With DFT (PBEsol), we obtain for a MnBiS₂Cl(010) slab (Pnma) (slab thickness = 3.8 Å) (remark: not the ground state) a magnetization M of 1.00 μ_B/atom.

With WC, we obtain for the (110) surface plane of Ti-Mn-Cu compound Ti₅Mn₄Cu (P4/mmm) (slab thickness = 8.4 Å) (remark: doubtful) a magnetization M of 0.51 μ_B/atom.

Calculations on La₆Mn₂InGaS₁₄ (P3) with DFT (r2SCAN) (remark: not the ground state) yield a magnetization M of 0.42 μ_B/atom.

With hybrid DFT (HSE06), we obtain for a slab cut parallel to the (001) plane of Ir-Pt compound IrPt (approximately 8 Å thick, with Co on the outermost Ir sites) a magnetization M of 0.99 μ_B/atom.

With rVV10, we obtain for YFeF6 (C2/m) a magnetization M of 0.62 μ_B/atom.

Calculations on Cu₄MnTe₃Se (Cm) with hybrid DFT (HSE06) yield a magnetization M of 0.38 μ_B/atom.

Calculations on Cm₃CdO₄ (Pm-3m) with hybrid DFT (HSE06) (remark: not the ground state) yield a magnetization M of 2.71 μ_B/atom.

Calculations on ZrMnZnCu3 (R3m) with hybrid DFT (HSE06) yield a magnetization M of 0.66 μ_B/atom.

With hybrid DFT (HSE06), we obtain for the Fe-Pd-Au compound Fe₂Pd₈Au (C2/m) a magnetization M of 0.85 μ_B/atom.

With DFT (LDA), we obtain for a (10-10) film of RbVBr3 (about 13 Å thick) a magnetization M of 0.58 μ_B/atom.

Calculations on the Co-Ni-Ga compound Co₅NiGa₆ (Cmmm) with WC yield a magnetization M of 0.12 μ_B/atom.

With DFT (PBEsol), we obtain for the (10-10) surface plane of manganese palladium sulfide MnPdS₂ (R-3m) (slab thickness = 5.4 Å) a magnetization M of 0.49 μ_B/atom.

With DFT (PBEsol), we obtain for the (10-10) surface of IrCo2NiGa4 (R-3m) (3.6 Å film) a magnetization M of 0.18 μ_B/atom.

Calculations on an AcCuTeO₆(11-20) slab (P312) (slab thickness = 5.2 Å) with r2SCAN+D3(BJ) yield a magnetization M of 0.00 μ_B/atom.

Calculations on the Pt-Ni-Zn compound Pt₆Ni₅Zn (Immm) with DFT (PBEsol) yield a magnetization M of 0.40 μ_B/atom.

Calculations on the (010) surface of V5Mn6Ge (Cmmm) (6.0 Å film) with r2SCAN+rVV10 (remark: doubtful) yield a magnetization M of 0.53 μ_B/atom.

Calculations on the (100) surface plane of lanthanum iron germanide LaFeGe₃ (I4mm) (slab thickness = 6.5 Å) with DFT (PBEsol) yield a magnetization M of 0.31 μ_B/atom.

Calculations on CmCl3 (P63/m) with DFT (PBEsol) yield a magnetization M of 1.75 μ_B/atom.

With rev-vdW-DF2, we obtain for MnFeSe2F2 (Pm) a magnetization M of 1.10 μ_B/atom.

With hybrid DFT (HSE06), we obtain for the (110) surface plane of copper vanadium oxide CuV₂O₆ (P-1) (slab thickness = 9.6 Å) a magnetization M of 0.11 μ_B/atom.

With DFT (PBEsol), we obtain for the (100) surface plane of Co-Pt compound Co₂Pt (C2/m) (slab thickness = 15.4 Å) a magnetization M of 1.32 μ_B/atom.

With DFT (r2SCAN), we obtain for a (10-10) film of CoPd (about 9 Å thick ({211} on the underlying cubic axes), with Cu for the outermost Pd) a magnetization M of 1.07 μ_B/atom.

With DFT (PBEsol), we obtain for the Co-In compound Co₃In (Pm-3m) a magnetization M of 0.99 μ_B/atom.

Calculations on the (001) surface plane of potassium iron chloride KFeCl₄ (P2₁/c) (slab thickness = 4.9 Å) with DFT (LDA) yield a magnetization M of 0.83 μ_B/atom.

Calculations on the (11-20) surface plane of rubidium ruthenium fluoride RbRuF₆ (R-3m) (slab thickness = 7.8 Å) with DFT (PBEsol) yield a magnetization M of 0.38 μ_B/atom.

Calculations on a slab cut parallel to the (110) plane of iron silicide FeSi₂ (approximately 8 Å thick, with Cr on the outermost Fe sites) with DFT (PBEsol) (remark: doubtful) yield a magnetization M of 0.31 μ_B/atom.

With r2SCAN+SOC, we obtain for the Gd-Au-Sn compound GdAuSn (P6₃mc) a magnetization M of 2.34 μ_B/atom.

Calculations on the (10-10) surface plane of yttrium manganese aluminum germanide Y₃MnAl₃Ge₂ (P-62m) (slab thickness = 11.9 Å) with optB88-vdW (remark: not the ground state) yield a magnetization M of 0.27 μ_B/atom.

Calculations on the (11-20) surface of BaIrPtO6 (P312) (7.9 Å film) with optB88-vdW yield a magnetization M of 0.09 μ_B/atom.

With DFT (r2SCAN), we obtain for the (10-10) surface of Mg2FeGa3 (P63/mmc) (9.0 Å film) a magnetization M of 0.39 μ_B/atom.

Calculations on the lead manganese bromide PbMnBr₄ (P2/m) with HSE06+D3 yield a magnetization M of 0.83 μ_B/atom.

With DFT (r2SCAN), we obtain for a double perovskite Ca₂CrSbO₆(010) slab (slab thickness = 8.3 Å) a magnetization M of 0.17 μ_B/atom.